DFT results

We ran DFT (PBEsol) on the band of the N-H stretch of weakly hydrogen-bonded NH bonded to two Si (one mode per cell) at the reacting site after the step N-H* + Hf(NMe2)4 → N-Hf(NMe2)3* + HNMe2 on amorphous Si₃N₄ with 4.3 NH₂/nm² and 4.3 NH/nm² (1.2 nm² per periodic cell) (remark: one small patch, and a learned potential made the glass; the product may have lower forms) and found that its mean length of the stretching bonds is 1.019 Å.
When the band of the antisymmetric Hf-O stretch of O bonded to C and Hf (one mode per cell) at the reacting site after the step O-H* + Hf(OEt)4 → O-Hf(OEt)3* + EtOH on hydroxylated α-cristobalite SiO₂(101) (single silanols, 4.9 OH/nm²) (1.6 nm² per periodic cell) is calculated with rev-vdW-DF2 (remark: the product may have lower forms), the mean length of the stretching bonds is 1.929 Å.
We ran r2SCAN+rVV10 on the band of the O-H stretch of hydrogen-bonded OH bonded to two Hf (one mode per cell) at the reacting site after the step OH* + MeSO3H → O3SMe* + H2O on hydroxylated m-HfO₂(1̄11) with 2.3 terminal and 2.3 bridging OH groups per nm² (1.3 nm² per periodic cell) (remark: the product may have lower forms) and found that its mean length of the stretching bonds is 0.966 Å, its Cartesian force constant between the bond's two atoms (along the bond) is 47.1 eV/Å² and its hydrogen-bond length from H to O is 2.02 Å.
We ran r2SCAN+rVV10 on the band of the symmetric C-H stretch of CH3 bonded to three Ru (one mode per cell) at the reacting site after the step OMe* → O* + CH3* (earlier: OMe is adsorbed alone) on pristine Ru(0001) (1.0 nm² per periodic cell) (remark: the product may have lower forms) and found that its mean length of the stretching bonds is 1.116 Å and its Cartesian force constant between the bond's two atoms (along the bond) is 24.8 eV/Å².
We ran rev-vdW-DF2 on the band of the symmetric Ga-O stretch of OH bonded to Ga and W (mixed with the bend of OH bonded to Ga and W; one mode per cell) at the reacting site after the step O-WF5* + H2O → O-WF4(OH)* + HF (earlier: WF6 binds at O-H and loses F as HF) on a-InGaZnO₄ surface at a coverage of 6.9 OH/nm² (1.2 nm² per periodic cell) (remark: one small patch, and a learned potential made the glass; the product may have lower forms) and found that its mean length of the stretching bonds is 1.977 Å.
We ran rev-vdW-DF2 on the band of the Al-O stretch of OH bonded to two Al (mixed with the rock of CH3 bonded to Si; antisymmetric Si-C stretch of CH3 bonded to Si; one mode per cell) at the reacting site before the step O-SiMe3* + ZnEt2 → O-ZnEt* + SiMe3Et (earlier: SiMe3(NMe2) binds at O-H and loses NMe2 as HNMe2) on hydroxylated α-Al2O3(0001), with 15.3 bridging OH per nm² (1.4 nm² cell) and found that its mean length of the stretching bonds is 1.824 Å.
We ran r2SCAN+rVV10 on the band of the Si-O stretch of OH bonded to Si (mixed with the motion of the slab's own bonds; bend of OH bonded to Si; one mode per cell) at the reacting site after the step H2O(g) → OH* + H* (at the two atoms of one dimer (bare Si and bare Si)) on bare Si(001)-2×1 (2.4 nm² per periodic cell) (remark: the product may have lower forms) and found that its mean length of the stretching bonds is 1.656 Å, its Cartesian force constant between the bond's two atoms (along the bond) is 24.7 eV/Å² and its share of the named motion in the band is 59 %.
When the band of the Si-O stretch of O bonded to three La and Si (mixed with the symmetric La-O stretch of O bonded to three La and Si; one mode per cell) at the reacting site after the step O-H* + SiMe3(NMe2) → O-SiMe3* + HNMe2 on hydroxylated h-La₂O₃(0001) (10.0 OH nm⁻²) (1.2 nm² per periodic cell) is calculated with DFT (PBEsol) (remark: one of several forms of this termination; the product may have lower forms), the mean length of the stretching bonds is 1.638 Å.
We ran r2SCAN+rVV10 on the band of the S-H stretch of SH bonded to Zn (one mode per cell) at the reacting site before the step S-H* + HfCl4 → S-HfCl3* + HCl on (110) face of zinc-blende ZnS covered with one H₂S per outermost zinc atom, with one in three molecules dissociated into SH and H (1.2 nm² per periodic cell) and found that its mean length of the stretching bonds is 1.345 Å and its Cartesian force constant between the bond's two atoms (along the bond) is 24.8 eV/Å².
When the band of the symmetric Si-C stretch of CH3 bonded to Si (the higher in wavenumber of 2 such; one mode per cell) at the reacting site after the step N-H* + SiMe3(NMe2) → N-SiMe3* + HNMe2 on saturated AlN(101̄0) with one Al–NH₂ bond per topmost Al and one N–H bond per topmost N (0.9 nm² per periodic cell) is calculated with rev-vdW-DF2 (remark: the product may have lower forms), the mean length of the stretching bonds is 1.890 Å.
When the band of the Ru-C stretch of CH bonded to two C and Ru (mixed with the skeletal bend at CH bonded to two C and Ru; one mode per cell) at the reacting site after the step RuCp2 → Ru(C5H5)* + C5H5* on Ir(111) surface with a (2×2) overlayer of O in fcc hollows at 0.25 ML coverage (1.0 nm² per periodic cell) is calculated with r2SCAN+rVV10 (remark: the product may have lower forms), the mean length of the stretching bonds is 2.204 Å, the Cartesian force constant between the bond's two atoms (along the bond) is 5.2 eV/Å² and the share of the named motion in the band is 54 %.
We ran r2SCAN+rVV10 on the band of the O-H stretch of OH bonded to three Rh (one mode per cell) at the reacting site after the step H2O → OH* + H* (H2O dissociates at a bond to H) on pristine Rh(111) (1.0 nm² per periodic cell) (remark: the product may have lower forms) and found that its mean length of the stretching bonds is 0.964 Å and its Cartesian force constant between the bond's two atoms (along the bond) is 48.8 eV/Å².
We ran rev-vdW-DF2 on the band of the symmetric C-H stretch of CH3 bonded to Al (one mode per cell) at the reacting site after the step AlMe3 → AlMe2* + Me* on pristine Mo(110) (1.1 nm² per periodic cell) (remark: the product may have lower forms) and found that its mean length of the stretching bonds is 1.103 Å.
We ran rev-vdW-DF2 on the band of the O-H stretch of OH bonded to Hf and two Zr (one mode per cell) at the reacting site after the step O-HfCl3* + H2O → O-HfCl2(OH)* + HCl (earlier: HfCl4 binds at O-H and loses Cl as HCl) on hydroxylated (1̄11)-oriented monoclinic ZrO₂ surface with 4.5 × 10¹⁴ bridging OH/cm² (1.3 nm² per periodic cell) (remark: the product may have lower forms) and found that its mean length of the stretching bonds is 0.978 Å.
When the band of the Mo-O stretch of O bonded to Ge and Mo (one mode per cell) at the reacting site after the step MoO2Cl* → MoO2* + Cl* (earlier: MoO2Cl2 dissociates at its bond to Cl) on bare Ge(100), with buckled dimers (p(2×2)) (1.3 nm² cell) is calculated with r2SCAN+rVV10 (remark: the product may have lower forms), the mean length of the stretching bonds is 1.880 Å and the Cartesian force constant between the bond's two atoms (along the bond) is 18.7 eV/Å².